Simulation summary

[r2SCAN molecular dynamics] free sheet of graphene, one impact of a neutral 25 eV Ne atom, incident along the normal, aimed at a point 0.1 Å from the highest C atom, on a line that passes 0.10 Å from C at the top and 1.36 Å from C at the top, slab at 0 K, depths below the host's highest atom, negative above it (remark: one trajectory, not a mean): gain in potential energy (at 51.8 fs) = 12.31 eV, gain in potential energy (at 92 fs) = 11.02 eV
[r2SCAN molecular dynamics] clean TiN(100) surface after addition of 8.4 F/nm², recoil ejection of TiF from the surface, single trajectory, recoil energy 10.97 eV, whole TiF group kicked along the outward surface normal, 5 Ti–N bonds to the surface, group's Ti atom 1.77 Å below the topmost atom, 0.71 nm² cell, 0 K: gain in potential energy (at 85.65 fs) = 5.91 eV, gain in potential energy (at 102.09 fs) = 6.71 eV, gain in potential energy (at 121.74 fs) = 7.47 eV, gain in potential energy (at 144.2 fs) = 8.11 eV, gain in potential energy (at 169.46 fs) = 8.02 eV
[r2SCAN molecular dynamics] initially clean W(110) with 7.1 H atoms added per nm², recoil ejection of H from the surface, PKA: outermost H with 3 H–W bonds to the surface, E_PKA = 3.254 eV, direction: outward normal, cell: 0.85 nm², temperature: 0 K, one trajectory: gain in potential energy (at 2.22 fs) = 0.56 eV, gain in potential energy (at 4.83 fs) = 1.62 eV, gain in potential energy (at 8.44 fs) = 2.53 eV, gain in potential energy (at 12.9 fs) = 2.87 eV, gain in potential energy (at 20.33 fs) = 3.04 eV
[r2SCAN molecular dynamics] rearranged form of bare β-Ga2O3(010), recoil ejection of O from the surface, kick 25° from the outward normal at a random open azimuth to the O atom, which has 2 O-Ga bonds to the surface and is outermost, 1.37 nm² cell at 0 K, one trajectory after a recoil of 9.37 eV: gain in potential energy (at 73.08 fs) = 6.76 eV
[r2SCAN molecular dynamics] initially bare Si(100), with buckled dimers (p(2×2)), then modified (added Br: 10.2 per nm²), recoil ejection of Br from the surface, kick along the outward normal to the Br atom, which has 1 Br-Si bond to the surface and is outermost, 1.18 nm² cell at 0 K, one trajectory after a recoil of 3.014 eV: gain in potential energy (at 375.07 fs) = 2.43 eV
[r2SCAN molecular dynamics] initially bare monoclinic HfO2(-111), after adding 10.7 HF per nm², one impact of a neutral 50 eV Ar atom, normal incidence, impact parameters 1.26 Å to H (0.3 Å deep) and 1.79 Å to F (0.2 Å deep), slab at 0 K, depth measured from the topmost host atom, positive inward (remark: the total energy wasn't well conserved; one trajectory, not a mean): gain in potential energy (at 0.8 fs) = -0.02 eV, gain in potential energy (at 5 fs) = 0.07 eV, gain in potential energy (at 9.2 fs) = 0.75 eV, gain in potential energy (at 13.5 fs) = 3.05 eV, gain in potential energy (at 17.9 fs) = 5.68 eV, gain in potential energy (at 22.5 fs) = 9.33 eV
[r2SCAN molecular dynamics] clean Pt(111), one impact of a neutral 4 eV Xe atom, target at 0 K, bombarded at 45° to the normal, line of incidence 0.89 and 1.11 Å from two Pt atoms in the top surface plane, depth zero at the highest host atom, negative on the vacuum side (remark: one trajectory, not a mean): gain in potential energy (at 1.3 fs) = -0.06 eV, gain in potential energy (at 27.2 fs) = -0.10 eV, gain in potential energy (at 53.6 fs) = -0.12 eV, gain in potential energy (at 80.1 fs) = -0.03 eV, gain in potential energy (at 107.2 fs) = 0.35 eV, gain in potential energy (at 136.4 fs) = 1.44 eV
[r2SCAN molecular dynamics] low-cristobalite SiO₂(101) functionalized with 2.4 Me3SiO and 2.4 OH per square nanometre, recoil ejection of Si(CH3)3 from the surface, 9.128 eV of recoil energy imparted along the outward normal to the entire Si(CH₃)₃ moiety, attached via 1 Si–O bond with its Si lying 2.25 Å beneath the topmost atom, 1.63 nm² simulation cell, 0 K, single run: gain in potential energy (at 122.8 fs) = 6.39 eV, gain in potential energy (at 148.3 fs) = 6.31 eV